Computed values

r2SCAN predicts that Ag2Zn4AlSi (space group P-6m2) has a ΔEf of 0.24 eV per atom.